r²SCAN on HSE06 geometries gives a defect pair of a calcium atom occupying a gallium lattice site and an arsenic atom occupying a nitrogen lattice site in GaN (charge 0, spin 1/2, about C3v symmetry, nucleus: Ga with 3 N at 1.91 to 1.95 Å and 1 As at 2.28 Å, 2.28 Å from the atom with the most spin, mean of 3 alike) a quadrupole coupling eQVzz/h of ⁶⁹Ga of 18.3 MHz and a net spin on the atom (in its Voronoi cell) of 0.007 electrons.